DFT results

Formula	Symmetry	Method	Result
Sr2Pt3AgIn4	P-4m2	r2SCAN meta-GGA	volume 23.8 Å³ per atom
magnesium manganese chromium oxide (MgMn3CrO8)	Cm, monoclinic	r²SCAN+U shifted to the HSE06 gap	calculated onset above band gap 0.32 eV; onset of direct absorption at 10 per μm 3.44 eV; direct absorption at 589 nm 0.00 per μm; efficiency of an ideal solar cell 0.5 μm thick by direct absorption 6.9 %